According to HSE06+D3(BJ), ZnCdO2 in Cm (Cm order with 50% unlike pairs) (remark: doubtful: it includes the strain energy of another functional's geometry) has an E − E(Cm order, 58% unlike pairs) of 24.13 meV per atom.